Calculated properties

hydrogen interstitial (H_i) in amorphous In-Ga oxide with In:Ga = 3:1; DD-PBE0 (remark: a learned potential made the glass; leaves out levels buried in the valence band; some of its traps are shallow in r2SCAN, and may ionise in a larger cell); standard deviation over sites of the occupied Kohn-Sham level of H, charge -1: 0.26 eV
interstitial hydrogen in low-density amorphous InGaZnO₄ (5.24 g/cm³); DD-PBE0 (remark: a learned potential made the glass; leaves out levels buried in the valence band); standard deviation over sites of the occupied Kohn-Sham level of H, charge -1: 0.23 eV
H interstitial in amorphous In-Ga-Zn-O (In:Ga:Zn = 2:3:1); DFT (r2SCAN) (remark: a learned potential made the glass; probably too shallow; leaves out levels buried in the valence band); standard deviation over sites of the occupied Kohn-Sham level of H, charge -1: 0.22 eV
interstitial H in amorphous In-Ga-Zn oxide (In:Ga:Zn = 1:2:1); DFT (r2SCAN) (remark: a learned potential made the glass; probably too shallow; leaves out levels buried in the valence band); standard deviation over sites of the occupied Kohn-Sham level of H, charge -1: 0.15 eV